Computed values

compound & system & theory & remark & shortest Cu–Ir interatomic distance involving the solute [angstrom] & Bader charge of solute Cu [e] & Voronoi volume VV of solute Cu [Å3] \\
\hline
Cu-doped Ir(111)/bcc Ta(110) coincidence interface & minimum-energy site, one solute / 0.77 nm², 6:5 surface supercell match, θ = 19.5°, Ta strains 0.8% and -1.3% & DFT (r2SCAN) & an idealized interface, with no sites tried inside the Ta & 2.65 & 0.38 & 14.3 \\